Simulation summary

Q: What does r²SCAN+rVV10 shifted to the HSE06 gap give for C10H10N4NiS4 (space group C2/c, No. 15)?
A: The refractive index n_b at 589 nm is 0.00, the index of refraction for c-polarized light (589 nm) is 1.70 and the refractive index at 589 nm normal to the bc plane is 2.25.